tetragonal AlTaNi2 [P4/mmm] by MS2 (remark: doubtful: it includes the strain energy of another functional's geometry) -> formation enthalpy -0.41 eV atom⁻¹